Simulation summary

Ca7Ga3N2 (space group Cmmm)
functional: PBEsol
shear modulus: 34 GPa
Young's modulus: 83 GPa

Co3Sc2Si (space group P63/mmc)
functional: r2SCAN
shear modulus: 65 GPa
Young's modulus: 169 GPa

Zr8N5 (space group P-4m2)
functional: r2SCAN+rVV10
shear modulus: 88 GPa
Young's modulus: 231 GPa

PSBr (space group P21/c)
functional: r2SCAN+rVV10
shear modulus: 8 GPa
Young's modulus: 20 GPa

Ba2La2Se5 (space group Cmcm)
functional: r2SCAN+rVV10
shear modulus: 18 GPa
Young's modulus: 48 GPa

MgRh2Y2 (space group Immm)
functional: r2SCAN
shear modulus: 32 GPa
Young's modulus: 86 GPa

MgSbS2Cl (space group C2/m)
functional: r2SCAN+rVV10
shear modulus: 26 GPa
Young's modulus: 65 GPa

Ag2BaGe2 (space group I4/mmm)
functional: LDA
shear modulus: 39 GPa
Young's modulus: 100 GPa